First-principles data

| Compound | Symmetry | System | Theory | Remark | Result |
|---|---|---|---|---|---|
| Al2NiPt(100) surface | #139 | slab thickness = 4.1 Å | DFT (PBEsol) | - | density of states N(E) averaged over approximately EF ± 0.2 eV 0.577 states/eV per atom |
| Al2Ga(100) surface | #12 | slab thickness = 21.1 Å | DFT (PBE) | doubtful: it includes the strain energy of another functional's geometry | γ_surf 0.61 J/m2 |
| BaS2Te(100) surface | #113 | slab thickness = 10.8 Å | HSE06@PBE | - | calculated lowest direct bandgap 1.952 eV |
| SnGeSi6 | P-42m | - | DFT (PBE) | - | lattice parameter a 5.649 Å; unit-cell edge length c 5.658 Å |